Computed values

SrGe2P2 (R-3m), Si substituting for P, 1 in 14 by HSE06 hybrid DFT => D(E) averaged from about 0.4 eV below to about 0.4 eV above EF 0.083 states/eV per atom
RuAsSe(001) surface (No. 14), 5.7 Å thick film by PET-OMat-S (machine-learned potential) => γ_surf 0.77 J m-2
α-SnS (No. 62), Mo substitutional on Sn, 1 of 16 replaced by r2SCAN meta-GGA => a-axis length 11.63 Å, unit cell dimension b 3.978 Å, c-axis length 4.355 Å, average nearest-neighbor distance at the 3-coordinate dopant site 2.512 Å, relative change in mean atomic volume -1.809 %
Hf₂ZrSSe₃Te₂ (No. 8) by HSE06+D3(BJ) => calculated bandgap energy 0.42 eV
Ti₄CSb₂ (No. 139) by r²SCAN+SOC => cell volume per atom 17.3 Å^3/atom
RhClI₂ (No. 12), freestanding sheet, 2 layers thick by DFT-LDA => valence band maximum below the vacuum level 5.60 eV
GaAl₃N₂Sb₂ (No. 35), Ge substitutional on Sb, 1 of 8 replaced by r²SCAN+SOC => D(E) averaged from about 0.4 eV below to about 0.4 eV above EF 0.231 states/eV per atom
CuCrO₂ (No. 63), neutral missing O atom, 32-atom supercell, referenced to the pure elements by HSE06 hybrid DFT (remark: doubtful: it includes the strain energy of another functional's geometry) => defect formation enthalpy ΔHf 4.91 eV
In₃Se (No. 166) by DFT (PBEsol) => calculated bandgap energy 0.00 eV
LaPtAuAl₅(100) surface (No. 44), 8.3 Å thick film by r²SCAN+rVV10 (remark: doubtful) => D(E) averaged from about 0.2 eV below to about 0.2 eV above EF 0.395 states/eV per atom
1T-TaS₂, freestanding sheet, 5 layers thick by r2SCAN meta-GGA => D(E) averaged from about 0.2 eV below to about 0.2 eV above EF 0.514 states/eV per atom
Pb₃SnSe₂Te₂(010) surface (No. 8), 6.6 Å thick film by DFT-LDA => electron affinity χ 4.25 eV